{"formula": "Föppl-structure Li2O2", "case": "negative charge carriers (e⁻)", "xc": "PBEsol on HSE06 bands", "highest phonon energy [meV]": 100}
{"formula": "InGa2F9", "sg": "P321", "case": "electrons", "xc": "r2SCAN with spin–orbit coupling", "highest power factor over relaxation time (300 K) [×10¹⁰ W/(m K² s)]": 3.0, "highest power factor over relaxation time (600 K) [×10¹⁰ W/(m K² s)]": 8.3, "highest power factor over relaxation time (900 K) [×10¹⁰ W/(m K² s)]": 15}
{"formula": "TaRuAs", "sg": "F-43m", "case": "negative charge carriers (e⁻)", "xc": "r2SCAN with spin–orbit coupling", "remark": "The undoped crystal's own electrons and holes change the coefficient by 10 μV/K or more up to 10¹⁸ per cm³ at 900 K, and the second set's often at heavier doping and lower temperature too. Those values hang on the gap, and on giving electrons and holes the same relaxation time. r2SCAN usually makes a gap too narrow. HSE06 gives these bands a gap of 1.32 eV", "Seebeck coefficient at 600 K (doping 1e+18 per cm³) [μV/K]": -559, "Seebeck coefficient at 600 K (doping 1e+19 per cm³) [μV/K]": -364, "Seebeck coefficient at 600 K (doping 1e+20 per cm³) [μV/K]": -185, "Seebeck coefficient at 600 K (doping 1e+21 per cm³) [μV/K]": -93}
{"formula": "ScInTe3", "sg": "Cmc21", "xc": "r2SCAN+rVV10", "remark": "without LO-TO splitting", "top optical phonon [cm⁻¹]": 234}